With rev-vdW-DF2, we obtain for mercury(I) bromide (space group I4/mmm) (+1.6% axial strain along [100] at fixed cross-section) a calculated band gap of 1.6 eV. With HSE06@PBE, we obtain for Y2GeSiO7 (space group C2/m) a calculated band gap of 6.3 eV.